Computed values

1. Na₂MgMnF₇ in Imma, No. 74: DFT (r2SCAN) magnetic moment 0.36 μ_B/atom
2. Mg2CdPbO4 in P4mm: hybrid DFT (HSE06) calculated energy gap 1.29 eV
3. Y₂CH₂ in I4̄m2, No. 119: mBJ m_h* (harmonic average over directions) 0.498 m0
4. YScInN₃ in I4mm, No. 107, (100) in-plane biaxial strain of -1%: SCAN strain energy 3.908 meV atom⁻¹, avg. in-plane stress (+ = tension) -4.273 GPa